Calculated properties

transition-state theory on optB88-vdW//r²SCAN+rVV10 (no better than guessing on published processes) gives the initial uptake of GeH4 with no inhibitor on bare Si0.5Ge0.5(100), with buckled dimers (p(2×2)) versus amorphous SiO2 with 4.1 OH per nm² (under 10 Pa of precursor) (remark: r2SCAN+rVV10 missed its lab check on sticking probabilities; first steps on ideal surfaces, not a film's selectivity; one patch of a glass that a learned potential made; the limits are for a further step that takes 1 s or no time; the reference surface relaxed to a lower form; the slab has a lower form; this approach missed its lab check on selectivity; uptake on bare SiGe may be too low) a lower limit of [log10 R_uptake(bare SiGe) − log10 R_uptake(SiO2)] at 400 °C of 8.5, a lower limit of [log10 R_uptake(bare SiGe) − log10 R_uptake(SiO2)] at 500 °C of 5.8, a lower limit of [log10 R_uptake(bare SiGe) − log10 R_uptake(SiO2)] at 600 °C of 3.8, an upper bound of the log10 uptake rate on bare SiGe relative to SiO2 at 400 °C of 9.8, an upper bound of the log10 uptake rate on bare SiGe relative to SiO2 at 500 °C of 8.6 and an upper bound of the log10 uptake rate on bare SiGe relative to SiO2 at 600 °C of 7.7.